Heusler Rh2CuSn / DFT-HSE06 (remark: not checked against measurements) / AFS (sum of spin-up and spin-down): 23.4 Å⁻² / average carrier speed at the Fermi level: 8.93 ×10⁵ m/s / DOS at EF: 0.308 states/(eV atom)
IrO2 (P42/mnm) / DFT-PBEsol (remark: not checked against measurements) / AFS (sum of spin-up and spin-down): 25.8 Å⁻² / average carrier speed at the Fermi level: 3.77 ×10⁵ m/s / DOS at EF: 0.465 states/(eV atom)
Mg2Ni3P (R-3m) / r2SCAN+SOC (remark: not checked against measurements) / AFS (sum of spin-up and spin-down): 29.2 Å⁻² / average carrier speed at the Fermi level: 5.32 ×10⁵ m/s / DOS at EF: 0.518 states/(eV atom)
FeB-type HfSi / DFT-HSE06 (remark: not checked against measurements) / AFS (sum of spin-up and spin-down): 9.23 Å⁻² / average carrier speed at the Fermi level: 6.51 ×10⁵ m/s / DOS at EF: 0.154 states/(eV atom)
β-LiAg (Pm-3m) / DFT-HSE06 (remark: not checked against measurements) / AFS (sum of spin-up and spin-down): 31.9 Å⁻² / average carrier speed at the Fermi level: 13.0 ×10⁵ m/s / DOS at EF: 0.254 states/(eV atom)
YPd (Cmcm) / RPBE (remark: not checked against measurements) / AFS (sum of spin-up and spin-down): 23.8 Å⁻² / average carrier speed at the Fermi level: 5.39 ×10⁵ m/s / DOS at EF: 0.685 states/(eV atom)
Ca2Pd3Ge (R-3m) / RPBE (remark: not checked against measurements) / AFS (sum of spin-up and spin-down): 14.7 Å⁻² / average carrier speed at the Fermi level: 6.85 ×10⁵ m/s / DOS at EF: 0.291 states/(eV atom)
LiC6 (P6/mmm) / LAK (remark: not checked against measurements) / AFS (sum of spin-up and spin-down): 24.1 Å⁻² / average carrier speed at the Fermi level: 9.05 ×10⁵ m/s / DOS at EF: 0.151 states/(eV atom)
half-Heusler MgNiBi (F-43m) / DFT-PBEsol (remark: not checked against measurements) / AFS (sum of spin-up and spin-down): 27.1 Å⁻² / average carrier speed at the Fermi level: 7.31 ×10⁵ m/s / DOS at EF: 0.477 states/(eV atom)
beta-Mo2N / TASK (remark: not checked against measurements; the lattice has imaginary phonons at 295 K in one or more functionals) / AFS (sum of spin-up and spin-down): 37.0 Å⁻² / average carrier speed at the Fermi level: 4.87 ×10⁵ m/s / DOS at EF: 0.626 states/(eV atom)
L12 NbZn3 / r2SCAN+SOC (remark: not checked against measurements) / AFS (sum of spin-up and spin-down): 20.4 Å⁻² / average carrier speed at the Fermi level: 6.50 ×10⁵ m/s / DOS at EF: 0.321 states/(eV atom)
L12 ScIr3 (Pm-3m) / RPBE (remark: not checked against measurements) / AFS (sum of spin-up and spin-down): 48.3 Å⁻² / average carrier speed at the Fermi level: 4.99 ×10⁵ m/s / DOS at EF: 1.26 states/(eV atom)
α-ThSi2-type LaSi2 (I41/amd) / LAK (remark: not checked against measurements) / AFS (sum of spin-up and spin-down): 20.8 Å⁻² / average carrier speed at the Fermi level: 7.69 ×10⁵ m/s / DOS at EF: 0.417 states/(eV atom)
δ-Ni2Al3 / DFT-r2SCAN (remark: not checked against measurements) / AFS (sum of spin-up and spin-down): 21.4 Å⁻² / average carrier speed at the Fermi level: 8.38 ×10⁵ m/s / DOS at EF: 0.237 states/(eV atom)
hexagonal close-packed Ru / RPBE (remark: not checked against measurements) / AFS (sum of spin-up and spin-down): 65.0 Å⁻² / average carrier speed at the Fermi level: 7.01 ×10⁵ m/s / DOS at EF: 0.847 states/(eV atom)
cubic Laves phase Al2La / DFT-PBEsol (remark: not checked against measurements) / AFS (sum of spin-up and spin-down): 19.6 Å⁻² / average carrier speed at the Fermi level: 4.47 ×10⁵ m/s / DOS at EF: 0.659 states/(eV atom)